Simulation summary

[PBE] rhombohedral NiPt [#166]: total magnetic moment per atom = 0.49 μB per atom; vs measured: NiPt (disordered, Fm-3m): saturation moment per atom 0.25 μB (disordered, vibrating sample magnetometer)